We ran a photodiode's simulation (drift-diffusion, with HSE06's gap and carriers and r2SCAN+rVV10's spectrum) on CsBeSbSe3 (P21/c) (wavelength: 940, thickness: 600, diameter: 5, bias: 1.2, gap: HSE06, bands: hse06) and found that its photodiode quantum efficiency (QE) at 940 nm is 0.00 % and its product of 3 dB bandwidth and QE is 0.00 GHz.

When Ag2HgSiTe3Se (P1) (wavelength: 940, thickness: 600, diameter: 5, bias: 1.2, gap: HSE06, bands: hse06) is calculated with a photodiode's simulation (drift-diffusion, with HSE06's gap and carriers and r2SCAN+rVV10's spectrum), the photodiode quantum efficiency (QE) at 940 nm is 0.00 % and the product of 3 dB bandwidth and QE is 0.00 GHz.